- low-density a-InGaZnO4 (ρ = 5.24 g/cm³), In atom (with a share of the trapped electrons; neighbours O at 2.12, 2.29 and 2.41 Å; nearest metal Ga at 3.07 Å; 4.04 Å from the defect) at interstitial H (charge -1; as a hydroxyl; nearest metals Ga at 2.4 Å, Zn at 2.5 Å, Ga at 3.1 Å, Ga at 3.6 Å and Zn at 3.6 Å): HSE06 on r2SCAN geometries (remark: such values missed their lab check, which had only other elements; a learned potential made the glass; it may ionize in a larger cell; metals trap two of the electrons, and in HSE06 such forms are almost never as stable as charge +1; includes a lasting rearrangement of the glass) ¹¹⁵In quadrupole coupling C_Q (eQV_zz/h) -315 MHz, asymmetry parameter of the nuclear quadrupole interaction 0.72